tungsten sulfoselenide (WSeS) in C2/m, no. 12, 2D sheet, layer count 2; PBE+D3(BJ); IP 5.0 eV
wurtzite-derived magnesium germanium nitride(100) surface, 11.0 Å thick layer; GGA-PBE; IP 4.8 eV
ordered AlP₀.₄As₀.₆(010) surface in Cm, no. 8, 7.9 Å thick layer; HSE03; IP 5.9 eV
ordered In₀.₄Ga₀.₆P(11-20) surface in R3m, no. 160, 7.9 Å thick layer; rSCAN; IP 5.6 eV
indium monosulfide (InS) in C2/m, no. 12, 2D sheet, layer count 3; PBEsol+D3(BJ); IP 5.8 eV
GaAl2P3 in P3m1, (11-20) surface, 3.9 Å film; WC; IP 5.9 eV
ordered Zr₀.₅Ti₀.₅S₂(010) surface in P2₁/m, no. 11, 7.3 Å thick layer; HSE; IP 6.5 eV
Cd3SSeTe in Imm2, (100) surface, 8.9 Å film; PBE0@PBE; IP 6.3 eV
gallium telluride (GaTe), V_{Te} (q = 0) in a sheet, calculated in a cell of 36 atoms; HSE (remark: doubtful); IP 5.5 eV
BiSbTe3 in Cm, sheet, 2 layers; r2SCAN+D3(BJ) (remark: doubtful); IP 4.5 eV
rutile hafnium oxide(110) surface, 6.9 Å thick layer; HSE; IP 8.5 eV
MgCd2SeTe2 in Cm, (010) surface, 6.7 Å film; GGA-PBE; IP 5.5 eV